Simulation summary

Li2MgGeTe4 (I-4) was studied in DFT-PBEsol, where its lowest optical phonon frequency at Γ (imaginary shown as negative) equals 34.86 cm^-1.